Calculated properties

[PBEsol] a fault with a vector of about [0.6 -0.7 0.5], which began as the Ir-rich antiphase boundary on (2 1 0) with displacement vector 1/2[1 -1 1] in CsCl-type IrAl (remark: not checked against measurements; it slid to another displacement vector as it relaxed): anti-phase boundary energy with μ_Al set to that of elemental aluminum = 2.526 J/m2
[r2SCAN] the antiphase boundary on (1 1 0) with displacement vector 1/2[1 -1 1] in CsCl-type ScAl (remark: not checked against measurements): anti-phase boundary energy (APBE) = 0.381 J/m2
[PBEsol] Si-rich antiphase boundary on (1 1 1) with displacement vector 1/2[1 0 0] in fluorite NiSi2 (remark: not checked against measurements): anti-phase boundary energy with μ_Si set to that of elemental silicon = 0.715 J/m2
[PBEsol] Os-rich anti-phase boundary on the (1 0 0) plane with translation vector 1/2[1 -1 1] in OsAl (CsCl structure) (remark: not checked against measurements): anti-phase boundary energy with μ_Al set to that of elemental aluminum = 1.724 J/m2
[r2SCAN] the Al-rich antiphase boundary on (1 1 1) with displacement vector 1/2[1 0 0] in fluorite PtAl2 (remark: not checked against measurements): anti-phase boundary energy with μ_Al set to that of elemental aluminum = 0.637 J/m2
[RPBE] antiphase boundary on (1 1 1) with displacement vector 1/2[1 -1 0] in L12 Al3Sc (remark: not checked against measurements): anti-phase boundary energy (APBE) = 0.486 J/m2
[RPBE] 1/2[1 -1 1](3 1 0) antiphase boundary in CsCl-type NiAl (remark: not checked against measurements): anti-phase boundary energy (APBE) = 1.045 J/m2
[PBEsol] CsCl-type RhAl (1 1 0) planar fault (initial APB vector 1/2[1 -1 1], final vector ≈ [0.7 -0.7 0.5]) (remark: not checked against measurements; it slid to another displacement vector as it relaxed): anti-phase boundary energy (APBE) = 0.699 J/m2